Simulation summary

Calculations on Cr2MoV in P4/mmm with r2SCAN yield a Cr quadrupolar asymmetry parameter ηQ of 0.55, a magnitude of CQ(Cr) of 0.442 MHz and a highest NQR transition frequency for Cr of 0.232 MHz. With HSE06, we obtain for MnMg3Se4 in P2/c a calculated direct gap Eg^dir of 2.72 eV. Calculations on Pd4Mg8Ca in I4/mmm with r2SCAN yield a 400–700 nm absorption cross section per volume of a sphere in water in the small-particle limit of 30 μm²/μm³ and a 700–1350 nm absorption cross section per volume of a sphere in water in the small-particle limit of 3.1 μm²/μm³. Calculations on Hf4Ge2CN in P-3m1 with r2SCAN yield an enthalpy of formation of -1.0 eV/atom. Calculations on TaW7 in P4/mmm with r2SCAN yield an average Bader volume per Ta atom of 13.8 Å3 and an average Bader volume per W atom of 16.4 Å3. With r2SCAN, we obtain for HfZr2 in Cmcm an average Bader volume per Hf atom of 25.2 Å3 and an average Bader volume per Zr atom of 22.0 Å3. With r²SCAN+rVV10 shifted to the HSE06 gap, we obtain for Ti2K2Se5 in C2/c a refractive index at 589 nm nearly normal to the ab plane of 3.47, an index of refraction along b at a wavelength of 589 nm of 3.56 and an index of refraction at 589 nm along a principal axis tilted 8° from a of 4.78. With r2SCAN, we obtain for W2VTi in Immm a closest V–W contact distance of 2.65 Å and a closest Ti–V contact distance of 2.73 Å. With r2SCAN, we obtain for Am3K2O6 in C2/m a closest Am–O contact distance of 2.27 Å and a closest K–O contact distance of 2.86 Å. Calculations on TlKGe2Cl6 in C2/c with r²SCAN+rVV10 yield an occupied Ge 4s band center relative to the valence band maximum of -5.25 eV, a 4p orbital population per Ge atom (occupied states) of 1.7, a 3p orbital population per Cl atom (occupied states) of 5.4 and an occupied Cl 3p band center relative to the valence band maximum of -2.19 eV. With r2SCAN, we obtain for MnMg6Se8 in Fm-3m a zz component of the Mg electric-field-gradient tensor in its principal axis system of 0.183 ×10²¹ V/m², a Mg quadrupolar asymmetry parameter ηQ of 0.40, a magnitude of CQ(Mg) of 0.881 MHz, a highest NQR transition frequency for Mg of 0.257 MHz, a zz component of the Mn electric-field-gradient tensor in its principal axis system of 0.016 ×10²¹ V/m² and a Mn quadrupolar asymmetry parameter ηQ of 0.00. Calculations on Pu3BiTl3Se8 in R-3m with r²SCAN+rVV10 yield an average Bader volume per Tl atom of 31.8 Å3, an average Bader volume per Bi atom of 24.1 Å3, an average Bader volume per Pu atom of 21.0 Å3 and an average Bader volume per Se atom of 34.6 Å3. Calculations on C15H9BrClF4IO3 in P-1 with r²SCAN+rVV10 yield a cell volume per atom of 12 Å^3/atom. Calculations on Rb3K3Te2S4 in P-62m with r²SCAN+rVV10 yield a conduction-band effective mass along c of 0.072 m0. With r²SCAN+U, we obtain for Mn2Ag3LiO6 in C2/m a calculated band-gap energy of 1.2 eV. With r2SCAN, we obtain for CaCo5As3 in Cmcm an average Bader volume per Ca atom of 13.6 Å3, an average Bader volume per Co atom of 12.1 Å3 and an average Bader volume per As atom of 18.2 Å3.